DFT results

Formula; Space group; Case; Functional; Remark; Result
Zr3Ta4C7; Cm; Hf substituting for Zr (site 2 of 3), on 1 of 9 sublattice sites; HSE06; -; substitution energy -0.10 eV
bridgmanite (MgSiO3); Pnma; Pt substituting for Mg, on 1 of 8 sublattice sites; mBEEF; -; theoretical gap between filled and empty levels 1.276 eV
half-Heusler ErPtSb; -; -; PBEsol+SOC; -; net moment 0.87 μB/atom
Ag2Ga2SSe3(100) surface; C2; t_film = 10.9 Å; HISS; -; electron affinity 4.40 eV
TaW3Se6Te2; P-6m2; -; r2SCAN-L; -; density of states within about 0.4 eV of the Fermi level 0.225 states/eV per atom
CdI2-type SiS2; P-3m1; 2D sheet, number of layers: 2; rVV10; doubtful: two programs disagree under rVV10; hole mass (harmonic mean over directions) 0.361 m_e
BaCaWO3F4; Cc; -; PET-OMAD-S (machine-learned potential); -; volume 14.6 Å³/atom
Ga2STe2(100) surface; Imm2; t_film = 10.3 Å; PBEsol; -; surface energy 0.39 J/m2
Y2RuNi; P4/mmm; Lu substituting for Y, on 1 of 16 sublattice sites; HSE06; -; substitution energy -0.18 eV
Rh2P2SeS; P2_1; -; BEEF-vdW; doubtful; mean electron mass 0.55 m_e
Pb3SeTe2; C2/c; -; HISS; -; theoretical smallest direct gap 1.153 eV
Cs2HOCl; -; (010) thin film, approximately 9 Å thick, indexed in the ordered unit cell, with Tl on the outermost Cs sites; HISS; -; ionization energy 5.79 eV